Computed values

Compound; Symmetry; Case; Functional; Distance between Mo and its nearest neighbor O in the +2 charge state [angstrom]; Displacement of Mo from the lattice site in charge state +2 [angstrom]; Distance between Mo and its nearest neighbor O in the +1 charge state [angstrom]; Displacement of Mo from the lattice site in charge state +1 [angstrom]; Distance between Mo and its nearest neighbor O in the 0 charge state [angstrom]; Displacement of Mo from the lattice site in charge state 0 [angstrom]
ZrSiO4; I41/amd; Mo on Zr's site; DD-RSH-CAM; 1.98; 0.00; 2.07; 0.00; 2.04; 0.19